Calculated properties

Task: estimate the r2SCAN+U result for Ti3Ga2O7 (P2_1/m).
Answer: density 4.01 g/cm³ and energy above competing phases 179 meV/atom

Q: What does r2SCAN give for SrC2 (Cmce)?
A: The density is 3.24 g/cm³, the energy above competing phases is 11 meV/atom and the cohesive energy is 5.81 eV/atom.
Experiment gives SrC2 (I4/mmm) a density of 3.19 g/cm³ (pycnometry).

Q: What does r2SCAN give for Zn(OH)2·H2O (P31c)?
A: The density is 2.22 g/cm³ and the energy above competing phases is 40 meV/atom.

Task: estimate the r2SCAN result for AuLa2LiO6 (P2_1/c).
Answer: density 7.65 g/cm³, energy above competing phases 9 meV/atom and cohesive energy 5.29 eV/atom

Q: What does r2SCAN give for ZrLu3N4 (C2/m)?
A: The density is 10.86 g/cm³, the energy above competing phases is -1 meV/atom, the cohesive energy is 6.79 eV/atom and the states at Fermi level is 0.14 per eV per atom.

Task: estimate the r2SCAN result for Ga3Mg8BaK3F24 (Pm-3m).
Answer: density 3.66 g/cm³, energy above competing phases 93 meV/atom and cohesive energy 4.61 eV/atom

Q: What does r2SCAN+U+rVV10 give for Ni3Hg2O8 (C2/m)?
A: The density is 8.19 g/cm³ and the energy above competing phases is 92 meV/atom.

Task: estimate the PBEsol result for TcPaGe (Pnma).
Answer: density 12.14 g/cm³ and states at Fermi level 0.81 per eV per atom

Q: What does r2SCAN give for ordered Sc1.5In0.5N (P6_3/mmc)?
A: The density is 5.08 g/cm³, the energy above competing phases is 6 meV/atom, the cohesive energy is 5.65 eV/atom and the states at Fermi level is 0.34 per eV per atom.

Q: What does r2SCAN give for Ir3Co2Fe3 (R-3m)?
A: The density is 13.73 g/cm³, the energy above competing phases is 59 meV/atom, the cohesive energy is 5.71 eV/atom and the states at Fermi level is 0.58 per eV per atom.

Q: What does r2SCAN give for AgTe3 (I4/mmm)?
A: The density is 7.06 g/cm³, the energy above competing phases is 54 meV/atom, the cohesive energy is 2.40 eV/atom and the states at Fermi level is 0.40 per eV per atom.

Q: What does r2SCAN give for ordered Ba1.5Sr0.5ScTaO6 (Pn-3m)?
A: The density is 6.88 g/cm³, the energy above competing phases is 7 meV/atom and the cohesive energy is 6.79 eV/atom.

Task: estimate the r2SCAN result for Na6Bi2Mg2HgCdO12 (P2).
Answer: density 6.18 g/cm³, energy above competing phases 22 meV/atom and cohesive energy 3.73 eV/atom

Task: estimate the PBEsol result for TlPb2 (P-3m1).
Answer: density 11.58 g/cm³, energy above competing phases 5 meV/atom and states at Fermi level 0.49 per eV per atom

Task: estimate the rev-vdW-DF2 result for Ge2Te3 (P6_3/mmc).
Answer: density 6.25 g/cm³, energy above competing phases 44 meV/atom and states at Fermi level 0.45 per eV per atom

Task: estimate the r2SCAN result for Be4ZnSe5 (I-4).
Answer: density 4.53 g/cm³, energy above competing phases 10 meV/atom and cohesive energy 3.84 eV/atom

Q: What does r2SCAN+rVV10 give for Ti2CoBiSr2O9 (P-3m1)?
A: The density is 6.68 g/cm³, the energy above competing phases is 61 meV/atom and the cohesive energy is 5.87 eV/atom.

Q: What does r2SCAN give for Be5ZnO6 (P31m)?
A: The density is 3.79 g/cm³ and the cohesive energy is 5.84 eV/atom.

Q: What does PBEsol give for Ba4HgSi (I4)?
A: The density is 5.34 g/cm³, the energy above competing phases is 94 meV/atom and the states at Fermi level is 0.76 per eV per atom.

Q: What does r2SCAN give for Rh3Fe2Mn (P-3m1)?
A: The density is 9.61 g/cm³, the energy above competing phases is -6 meV/atom, the cohesive energy is 5.15 eV/atom and the states at Fermi level is 0.16 per eV per atom.

Q: What does r2SCAN give for AlCs3O3 (P2_1/c)?
A: The density is 4.75 g/cm³, the energy above competing phases is -9 meV/atom and the cohesive energy is 4.11 eV/atom.

Task: estimate the r2SCAN+rVV10 result for Mo2ZnK2O8 (P-4).
Answer: density 3.36 g/cm³, energy above competing phases 65 meV/atom and cohesive energy 5.07 eV/atom

Q: What does r2SCAN give for MoBa3N3 (P6_3/m)?
A: The density is 5.31 g/cm³, the energy above competing phases is 20 meV/atom, the cohesive energy is 4.64 eV/atom and the states at Fermi level is 0.13 per eV per atom.

Q: What does r2SCAN give for Pb6TeO12 (R3)?
A: The density is 9.09 g/cm³, the energy above competing phases is 58 meV/atom and the cohesive energy is 3.89 eV/atom.

Task: estimate the r2SCAN result for Be6Co (R-3).
Answer: density 3.21 g/cm³, energy above competing phases 96 meV/atom, cohesive energy 3.97 eV/atom and states at Fermi level 0.25 per eV per atom

Q: What does r2SCAN give for Mg6CBi2 (Fm-3m)?
A: The density is 5.16 g/cm³, the cohesive energy is 2.64 eV/atom and the states at Fermi level is 0.04 per eV per atom.

Q: What does r2SCAN give for BiB3O6 (Pca21) (no spin)?
A: The density is 6.30 g/cm³ and the cohesive energy is 6.09 eV/atom.
In the lab, BiB3O6 (C2) shows a density of 5.01 g/cm³.

Q: What does r2SCAN give for Nb4C3N (I4/mmm)?
A: The density is 7.86 g/cm³, the cohesive energy is 7.44 eV/atom and the states at Fermi level is 0.376 per eV per atom.

Task: estimate the r2SCAN+rVV10 result for Pt8Te (I4/mmm).
Answer: density 19.68 g/cm³, energy above competing phases 110 meV/atom, cohesive energy 5.63 eV/atom and states at Fermi level 0.93 per eV per atom

Task: estimate the r2SCAN+rVV10 result for Bi2C3O9 (R3m).
Answer: density 6.19 g/cm³, energy above competing phases 50 meV/atom and cohesive energy 5.23 eV/atom

Task: estimate the r2SCAN result for double perovskite MgSr2TeO6 (I4/m).
Answer: density 5.65 g/cm³, energy above competing phases -64 meV/atom and cohesive energy 5.01 eV/atom

Task: estimate the r2SCAN result for Ga2PtGeS4 (P1).
Answer: density 5.75 g/cm³, energy above competing phases 92 meV/atom and cohesive energy 4.05 eV/atom